Crystal  Space group  Case  observed  Method  Result
Nb5W2  R-3m  -  -  TM  atomic volume 17 Å^3/atom
Br4CrLi  No. 82  -  -  PET-OMat-S (machine-learned potential)  Γ-point frequency of the computational cell's topmost phonon branch 327.3 cm^-1
AgGaO8Se2  No. 12  -1% biaxial strain in the (001) plane  -  MACE-MPA-0 (machine-learned potential)  atomic volume 15 Å^3/atom
wurtz-stannite CdCu2S4Si  -  at 5 GPa  CdCu2S4Si (orthorhombic, Pmn21) at ambient pressure: band gap = 2.45 eV  DD-r2SCANH  calculated min. direct gap 2.751 eV